Computed values

At the PBEsol on rescaled r2SCAN geometries level, Ar trapped at a vacancy of Al in hexagonal Ti₂AlC in P6₃/mmc, no. 194 (remark: not checked against measurements) shows a log₁₀(N_vac/N_host) for a trapped Ar fraction of 0.5 at T = 100 °C of -51.1, a log₁₀(N_vac/N_host) for a trapped Ar fraction of 0.5 at T = 400 °C of -28.9 and a log₁₀(N_vac/N_host) for a trapped Ar fraction of 0.5 at T = 800 °C of -18.7.
According to r2SCAN+rVV10, a single Rh adatom on Zn(0001) (remark: this method missed its lab check on metal adatoms; the adatom is partly embedded, or the surface buckles under it) has an adatom adsorption energy E_ads (gas-phase atom as zero, negative if bound) of -4.167 eV.
At the r2SCAN meta-GGA level, an ordered alloy with Ni on 1 of 16 Cu sites in Cu in Fm-3m, no. 225 (neutral Cu15Ni cell of symmetry Im-3m, in tension along [110], other stresses relaxed) shows an interatomic distance for the most elongated Cu–Cu neighbor pair under 0% tensile strain of 2.529 angstrom, an interatomic distance for the most elongated Cu–Cu neighbor pair under 1% tensile strain of 2.556 angstrom, an interatomic distance for the most elongated Cu–Cu neighbor pair under 2.5% tensile strain of 2.595 angstrom, an interatomic distance for the most elongated Cu–Cu neighbor pair under 5% tensile strain of 2.660 angstrom, an interatomic distance for the most elongated Cu–Cu neighbor pair under 6.2% tensile strain of 2.692 angstrom and an interatomic distance for the most elongated Cu–Cu neighbor pair under 7.5% tensile strain of 2.724 angstrom.
At the r2SCAN+rVV10 level, β-Si₃N₄(0001) with 6.0 OH and 6.0 NH per nm², after adsorbing 5.3 HF per nm² (1.50 nm² cell) (remark: a rebuilt layer, which a real surface needn't reach; from a provisional projection; the starting surface has a lower form) shows an average ICOHP per intact Si–N backbond prior to modification, for raised surface Si coordinated to 2 added F of -8.42 eV and a mean ICOHP per surviving Si–N back bond on the modified surface (lifted surface Si bonded to 2 of the added F atoms) of -9.01 eV.
At the r2SCAN meta-GGA level, interstitial H near the interface of SiO2 on the polar faces of Al0.25Ga0.75N (2.4 Å into the amorphous SiO2 from interface 1, the metal face, (0001), of Al0.25Ga0.75N against SiO2, bonded to 1 O at charge +1, bonded to 1 Al + 1 Si at charge -1) (remark: one site in one model; the H stays a proton, with its electrons on the stack's own atoms; its depth differs with its charge; the same calculation in HSE06 missed its lab check) shows a disproportionation energy U_eff for 2 D^q → D^(q+1) + D^(q−1), q = 0 of -2.13 eV.
At the r2SCAN+rVV10 level, a Si atom (bonded to N and 3 C; Si-N 1.72 Å, Si-C 1.85 to 1.93 Å) of intact adsorbed SiMe3(NHSiMe3) on HfO₂(001) (monoclinic, clean surface) (coverage 0.95 per nm²) (remark: the surface is metastable, as it has a lower form; at best metastable, as a reacted form is lower; a bond of the surface opens) shows a vertical distance above the highest heavy atom of the adsorbate-free surface of 2.6 angstrom.
According to harmonic transition-state theory on RPBE//rev-vdW-DF2, the reaction Ir(C2H4)2(acac)* → Ir(CH3C(O)CC(CH3)O)(C2H4)2* + H* on Ir(211) precovered with 2.2 Si per nm² (1.82 nm² cell, acac: acetylacetonate) (remark: may be too fast, as any rise to the separated fragments isn't counted) has a base-10 logarithm of the reactive sticking coefficient at 300 °C of -7.3.
According to ωB97M-V/SMD//B3LYP-D4, the aqueous cleavage of the Si-O bond of Si(SiH3)3-OH (a cluster model of silicon) by water (helped by H3PO4) (3 further explicit waters, etchant at 1 mol/L, direct path with no adduct) (remark: this method missed its lab check; the change with temperature is unreliable) has a largest free energy barrier at 80 °C measured from the reactants or any preceding minimum of 84.7 kJ/mol, a lg(k/s⁻¹) per bond from Eyring theory at 80 °C and c(etchant) = 1 mol/L of 0.3, a largest free energy barrier at 160 °C measured from the reactants or any preceding minimum of 101.5 kJ/mol and a lg(k/s⁻¹) per bond from Eyring theory at 160 °C and c(etchant) = 1 mol/L of 0.7.
According to binary-encounter-Bethe (BEB) theory on Hartree-Fock orbitals with an ωB97M-V threshold, gaseous Te(NH2)(NHtBu) (name: amido(tert-butylamido)tellurium) (remark: not checked against measurements) has an electron-impact total ionization cross section (TICS) at 70 eV of 20.0 Å², an electron-impact total ionization cross section (TICS) at 100 eV of 19.3 Å², an electron-impact total ionization cross section (TICS) at 200 eV of 15.1 Å², an electron-impact total ionization cross section (TICS) at 500 eV of 8.77 Å² and an electron-impact total ionization cross section (TICS) at 1000 eV of 5.29 Å².
At the r2SCAN + T-matrix and Boltzmann transport level, Ir on In's site in ZnInGaO4 in R3m (ordered model, neutral, 1e20 defects/cm³) (remark: this method missed its lab check; the real, disordered material conducts heat much less well) shows a mean phonon scattering rate at 0.5 THz due solely to defect-induced IFC changes of 0.0036 ns⁻¹, a mean phonon scattering rate at 1 THz due solely to defect-induced IFC changes of 0.054 ns⁻¹, a mean phonon scattering rate at 1.5 THz due solely to defect-induced IFC changes of 0.28 ns⁻¹, a mean phonon scattering rate at 2 THz due solely to defect-induced IFC changes of 0.95 ns⁻¹, a mean phonon scattering rate at 3 THz due solely to defect-induced IFC changes of 29 ns⁻¹ and a mean phonon scattering rate at 4 THz due solely to defect-induced IFC changes of 31 ns⁻¹.
According to rev-vdW-DF2, the H₂O* → OH* + H* step on ruthenium(10-15) carrying 1.2 preadsorbed 1,3-cyclohexadiene (chd) molecules per nm² (1.69 nm² cell, chd: 1,3-cyclohexadiene) (remark: not checked against measurements) has a ΔE_rxn (species adsorbed separately) of -0.83 eV.
According to RPBE on r2SCAN geometries, the Liᵢ defect in cubic RuSi in Pm-3m, no. 221 (remark: not checked against measurements; it pushes an atom of Si off its site) has a solution energy of Li relative to bulk Li of 4.79 eV.
According to r2SCAN on r2SCAN+rVV10 geometries, a C atom (in C7H13N2Ti; bonded to H, 2 C and Ti; one of 5 alike) of the adsorbed product of the step N-Ti(C5H5)(NMe2)2* + NH3 → N-Ti(C5H5)(NH2)(NMe2)* + HNMe2 (earlier: TiCp(NMe2)3 binds at N-H and loses NMe2 as HNMe2) on (111) surface of TiN with a full NH overlayer where the next nitrogen layer would lie (coverage 1.08 per nm²) (remark: an idealized termination; the product may have lower forms) has a Bader charge on C in the ground state of -0.13 e and a CLS_max − CLS_min for C 1s over like atoms (initial state) of 0.15 eV.
At the RPBE//r2SCAN+rVV10 level, the etch step H(g) → H (on its neighbour Si), with the surface's Si-Si parted (the first reaction of H• near the Si-Si back bond of (*Ge)(*GeCl)(*Si)SiCl) on Si0.5Ge0.5(100)-(2×1), with one Cl on each dimer atom (1.22 nm² cell) (remark: r2SCAN+rVV10 missed its lab check on barriers; a lower path may exist; another bond may react more easily; one random arrangement of the alloy; semilocal DFT tends to lower or remove radicals' barriers; the saddle may be that of another motion) shows a ΔE‡ relative to the adsorbed state of 0.13 eV, a transition state energy with respect to the separated reactants of 0.20 eV, an E_a,rev of 1.01 eV and an overall barrier (largest rise from any state to a later one) of 0.20 eV.
At the HSE06-D3(BJ)//r2SCAN+rVV10 level, the etch step *Ta + *OH + HF(g) + H2O(g) → *Ta-F + H2O(g) + H2O(g) (HF turning OH into H2O, with H2O as the proton's relay) on Ta₂O₅ (amorphous, OH surface density 4.7/nm²) (at a site with one Ta that starts bonded to O at 1.88, O at 1.89, O at 1.90, O at 1.91 and O at 2.05 Å, 1.27 nm² cell) (remark: not checked against measurements; one patch of a glass that a learned potential made; the saddle may be that of another motion; the surface is metastable, as it has a lower form) shows an intrinsic activation barrier (referenced to the adsorbed reactants) of 0.44 eV, a TS energy relative to isolated reactants of -1.00 eV and an energy barrier for the back reaction from the adsorbed product complex of 0.81 eV.
At the r2SCAN+rVV10 level, Li adatom on freestanding pristine 1H-WSe₂ monolayer, biaxially stretched by 2% (remark: not checked against measurements) shows an activation energy for penetration of the sheet from the site where it lands of 2.68 eV.
According to LAK on r2SCAN geometries, an O atom (bonded to 3 In and 1 Ga; 3.92 Å from the defect) at an O vacancy with one H 4.1 Å away (charge -1; as H on metal; the missing O was bonded to 3 In and 1 Ga; the metals nearest to the vacant site are In at 1.6 Å, In at 1.7 Å, In at 2.5 Å, In at 3.3 Å and In at 3.4 Å) in a-In–Ga–Zn–O with cation ratio In:Ga:Zn = 4:1:1 (remark: such values missed their lab check; a learned potential made the glass; it may ionize in a larger cell; metals trap two of the electrons, and in HSE06 such forms are almost never as stable as charge +1) has a NQCC C_Q for ¹⁷O of 3.54 MHz.
At the HSE06 on r2SCAN+rVV10 geometries level, Ga-Lu codoped zincblende AlN with 16.7% and 16.7% of the cations replaced, respectively (stress-free, one quasi-random Al32Ga8Lu8N48 cell) (remark: this method missed its lab check) shows a calculated band gap E_g (counting any defect levels) of 4.22 eV.
According to rev-vdW-DF2, the band of the antisymmetric Si-C stretch of CH3 bonded to Si (mixed with the rock of CH3 bonded to Si; one mode per cell) at the reacting site before the step O-SiMe3* + GaMe3 → O-GaMe2* + SiMe4 (earlier: SiMe3(NMe2) binds at O-H and loses NMe2 as HNMe2) on (101)-oriented alpha-cristobalite SiO₂ with 4.9 Q3 Si-OH surface sites per nm² (1.6 nm² cell) has an average interatomic distance in the bonds that stretch of 1.871 angstrom.
At the LAK on r2SCAN geometries level, an O atom (bonded to 1 In and 2 Ga at 1.85 to 2.13 Å) in amorphous In-Ga-O with In:Ga = 1:2 (defect-free, quenched sample 5) (remark: such values missed their lab check; a learned potential made the glass) shows a NQCC C_Q for ¹⁷O of -4.83 MHz.
At the RPBE//rev-vdW-DF2 level, the reaction Rh(Me-amd)(CO)2* → Rh(CH3NC(CH3)NCH2)(CO)2* + H* on Rh(111) precovered with 10.2 O per nm² (1.57 nm² cell, Me-amd: N,N'-dimethylacetamidinate) (remark: it binds differently on the clean surface) shows a coverage-induced shift of the transition-state energy from its clean-surface value, both relative to the gas phase of 1.69 eV.
At the r2SCAN on HSE06 geometries level, the (N_{O}–Al_{Zr}) defect complex in m-ZrO₂ (charge +3, spin 1/2, on the O site with 3 Zr at a mean 2.09 Å, about C1 symmetry, nucleus: Zr with 7 O at 2.03 to 2.40 Å, 3.38 Å from the atom with the most spin) (remark: the isotropic part lacks core polarization; in a test radical the isotropic part was over 25% off the all-electron value) shows a ⁹¹Zr dipolar hyperfine term T (A∥ = a_iso + 2T) of -1.10 MHz.
At the detailed balance with unit sticking on r2SCAN+rVV10//rev-vdW-DF2 level, CH3N(CH3)CH2CHCH2 adsorbed on Ni/Si-terminated NiSi(010) (axes b < a < c) (remark: the same calculation in rev-vdW-DF2 missed its lab check on binding energies) shows a log₁₀ of the desorption rate coefficient in s⁻¹ at 200 °C of -15.2, a log₁₀ of the desorption rate coefficient in s⁻¹ at 300 °C of -9.0 and a log₁₀ of the desorption rate coefficient in s⁻¹ at 400 °C of -4.7.
At the HISS level, (V_N + H) near the interface of polar-oriented GaN with overlying Si₃N₄ (3.9 Å into the GaN from interface 1, the Ga face, (0001), of GaN against Si3N4) (remark: one site in one model; shallow levels aren't counted; the passivant doesn't stay bonded at the defect) shows a stable charge state at the VBM of GaN of 2 e and a q (E_F at GaN CBM) of 0.00 e.